First-principles data

crystal & symmetry & system & theory & result \\
\hline
Cu$_7$Ag$_2$ & I4/mmm, #139 & (110) face, film 7.7 angstroms in thickness & MACE-MPA-0 (machine-learned potential) & surface energy 1.1 J/m2 \\
SnHgLa$_4$Ag$_2$ & Pmmm, #47 & As$_\text{Sn}$ defect, 1/4 substitution & HSE06 & density of states within about 0.4 eV of the Fermi level 0.727 states/eV per atom \\